Calculated properties

* alpha-germanium, O_i–O_i center, at the measured lattice, charge 0, Cs symmetry, atom: one of the defect's two O, with 2 Ge as neighbours: DFT (r2SCAN) bond angle Ge-O-Ge 120 degrees